Calculated properties

Calculations on a surface Hf atom (bonded to 5 O, and to O of the adsorbate; 1.8 Å below the adsorbate-free surface's top heavy atom) beside reacted acetylacetone (enol) (split into C5H7O2 (on Hf) and H (on O)) on bare non-crystalline HfO2 (adsorbed at an areal density of 0.84/nm²) with r2SCAN ΔSCF on r2SCAN+rVV10 geometries (remark: its lab check passed, but had no case like this; one small patch, and a learned potential made the glass; other products may be lower; less sure for a transition metal in a compound) yield a Hf 4f7/2 binding energy shift relative to the substrate peak of 0.32 eV, an initial-state Hf 4f7/2 chemical shift referenced to the substrate signal of 0.29 eV and a Hf 4f7/2 final-state shift vs. the substrate line of 0.03 eV.